First-principles data

| formula | case | functional | remark | total energy difference with respect to the wurtzite-phase film [meV per formula unit] |
|---|---|---|---|---|
| layered hexagonal GaN co-doped with 8.33 cat% Mg and 8.33 cat% Zr, held flat | epitaxially strained to the (0001) plane of the wurtzite phase at 0% biaxial strain, single Ga₄₀Mg₄Zr₄N₄₈ SQS | LDA | not checked against measurements | 431.2 |
| Cd-doped layered hexagonal ZnO (25% of cation sites, layers held flat) | epitaxially strained to the (0001) plane of the wurtzite phase at +2% biaxial strain, single Zn₃₆Cd₁₂O₄₈ SQS | LDA | not checked against measurements | 152.2 |
| layered hexagonal GaN co-doped with 8.33 cat% Ca and 8.33 cat% Zr, held flat | epitaxially strained to the (0001) plane of the wurtzite phase at -2% biaxial strain, single Ga₄₀Ca₄Zr₄N₄₈ SQS | LDA | not checked against measurements | 528.0 |
| Be-doped layered hexagonal ZnO (8.33% of cation sites, layers held flat) | epitaxially strained to the (0001) plane of the wurtzite phase at -3% biaxial strain, single Zn₄₄Be₄O₄₈ SQS | HSE06 on r²SCAN+rVV10 geometries | not checked against measurements | 328.4 |